{"formula": "Fe7Co2", "sg": "P-3m1", "case": "(10-10) surface, 13.7 Å film", "xc": "HSE03", "theoretical E_g [eV]": 0.0}
{"formula": "CaSc2O4", "sg": "I41/amd", "case": "P substituting for O, 1 in 16", "xc": "TASK", "total spin magnetic moment of the cell [μ_B]": 1, "maximum site-projected spin moment [μ_B]": 0.353}
{"formula": "Al3 Ga1 In1 O8", "sg": "#8", "xc": "r2SCAN+D4", "remark": "doubtful: it includes the strain energy of another functional's geometry", "formation enthalpy [eV per atom]": -2.6}
{"formula": "Cu1 Pt2", "case": "(001) film, about 11 Å thick, with Pd for the outermost Pt", "xc": "LDA", "electronic density of states near the Fermi level (within about 0.2 eV) [states/eV per atom]": 1.271}
{"formula": "CsPdBr3", "sg": "C2/m", "case": "(010) surface, 5.4 Å film", "xc": "PET-OMat-S (machine-learned potential)", "γ_surf [J m-2]": 0.0}
{"formula": "(11-20)-oriented Cu3 Ni2 Pt1 surface", "sg": "#187", "case": "7.7 Å film", "xc": "r2SCAN", "mean nearest-neighbour distance [angstrom]": 2.423, "film thickness (nucleus to nucleus) [angstrom]": 6.833, "minimum nearest-neighbour distance [angstrom]": 2.298}
{"formula": "NiAs-type SnCu", "sg": "P63/mmc", "xc": "PBEsol", "electronic density of states near the Fermi level (within about 0.4 eV) [states/eV per atom]": 0.334}
{"formula": "ordered PtS0.5Se1.5", "case": "In(Pt) center (next to 6 Se) in a sheet, 1 in 12", "xc": "r2SCAN+rVV10", "remark": "doubtful: it includes the strain energy of another functional's geometry", "ΔE_sub [eV]": 0.4}
{"formula": "Co1 Pt1 Zr4", "sg": "#124", "xc": "EAM (force field)", "Hill-averaged shear modulus G_H [GPa]": 28.63, "aggregate Young's modulus Y (VRH) [GPa]": 79.99, "C11 [GPa]": 152.7, "C12 [GPa]": 133.1, "C13 [GPa]": 106.9, "C33 [GPa]": 168.1}
{"formula": "C1 F2 Y2", "case": "(11-20) film, about 7 Å thick (on the ordered crystal's own axes), with Lu for the outermost Y", "xc": "optB88-vdW", "ionization potential (IP) [eV]": 3.6}
{"formula": "ordered Ag2SiTe2.5Se0.5", "sg": "#8", "xc": "PBEsol", "ΔH_mix relative to Ag2SiTe3 (Imm2) and Ag2SiSe3 (Imm2) [meV atom⁻¹]": 15.28}
{"formula": "MgCdB4", "sg": "Pmmm", "xc": "OFR2", "average volume per atom [Å^3/atom]": 10}